First-principles data

RhPdMnS4 in Imma
functional: DFT (r2SCAN)
plasma frequency: 2.54 eV
Fermi velocity v_F (rms): 2.85 ×10⁵ m/s
λ × ρ_0: 24.7 ×10⁻¹⁶ Ω m²
ħω_p,min: 2.28 eV
maximum plasma frequency: 2.90 eV
best-axis ρλ: 19.6 ×10⁻¹⁶ Ω m²

In2Rh2Mg3 in R-3m
functional: DFT (r2SCAN)
plasma frequency: 5.18 eV
Fermi velocity v_F (rms): 6.63 ×10⁵ m/s
λ × ρ_0: 12.9 ×10⁻¹⁶ Ω m²
ħω_p,min: 3.60 eV
maximum plasma frequency: 5.81 eV
best-axis ρλ: 11.0 ×10⁻¹⁶ Ω m²